Calculated properties

PBEsol run on NaCuBr2 (space group R-3m) finished: theoretical band gap = 1.20 eV
PBE+D3(BJ) run on HfSSe (space group P3m1), +3.6% [11-20]/[1-100] shear strain finished: energy relative to the unstrained cell = 4.995 meV/atom, shear stress = 1.922 GPa